Task: estimate the rev-vdW-DF2 result for the band of the B-O stretch of OH bonded to B and Hf (mixed with the Si-O stretch of O bonded to B and Si; one mode per cell) at the reacting site after the step B-O-H* + HfCl4 → B-O-HfCl3* + HCl (earlier: BCl3 binds at O-H and loses Cl as HCl, then H2O replaces the grafted group's Cl with OH, releasing HCl (twice)) on α-cristobalite SiO2(101) with 4.9 single silanols per nm² (1.6 nm² cell) (remark: not checked against measurements; the product may have lower forms).
Answer: infrared intensity (per cell, field normal to the surface) 4.4 km/mol